Calculated properties

With GAM, we obtain for Si(In) in CuAu-ordered InCuS2 (1-in-8 replacement) (remark: doubtful: it includes the strain energy of another functional's geometry) a substitution energy of 1.15 eV.
With r2SCAN+SOC, we obtain for Bi(Si) in NiSi (space group Pmmn) (1-in-16 replacement) (remark: doubtful: it includes the strain energy of another functional's geometry) a substitution energy of 3.89 eV.
With HSE06, we obtain for B substituting for C (site 3 of 3) in Ta6C3N (space group R3) (1 in 12) (remark: doubtful: it includes the strain energy of another functional's geometry) a substitution energy of 0.38 eV.
With r2SCAN, we obtain for Mn(Fe) (14-fold site) in Fe3Ta2Ti (space group P4/mmm) (1-in-12 replacement) (remark: doubtful) a substitution energy of 0.02 eV.
With rVV10, we obtain for Te(Cl) (2-fold site) in H4CdCN2OCl2 (space group P-1) (1-in-8 replacement) a substitution energy of 3.01 eV.
Calculations on Bi(Sn) (next to 4 S and 2 Se) in Sn2Hf2S7Se (space group Pm) (1-in-4 replacement) with HSE06+D3(BJ) (remark: doubtful: it includes the strain energy of another functional's geometry) yield a substitution energy of 1.21 eV.
With PET-MAD-S 1.6 (machine-learned potential), we obtain for Sb(Bi) in BiAuPd2 (space group Fm-3m) (1-in-8 replacement) a substitution energy of -0.49 eV.
With LDA, we obtain for Al(C) (next to 2 Ge and 2 Sn) in ordered Sn0.5Ge2.5C (space group Cm) (1-in-8 replacement) (remark: doubtful: it includes the strain energy of another functional's geometry) a substitution energy of -0.09 eV.
With PBEsol, we obtain for Ba substituting for La in LaRhP (space group I41md) (1 in 10) a substitution energy of 1.52 eV.
Calculations on Ge(C) in GaTa2C MAX phase (space group P63/mmc) (1-in-8 replacement) with r2SCAN yield a substitution energy of 5.01 eV.
Calculations on Ti(Zr) in Al3Zr2Hf2 (space group P6/mmm) (1-in-12 replacement) with PET-MAD-S 1.6 (machine-learned potential) yield a substitution energy of 0.62 eV.
Calculations on Ru(Ga) in zinc blende GaP (space group F-43m) (1-in-27 replacement) with r2SCAN+rVV10 (remark: doubtful) yield a substitution energy of 1.69 eV.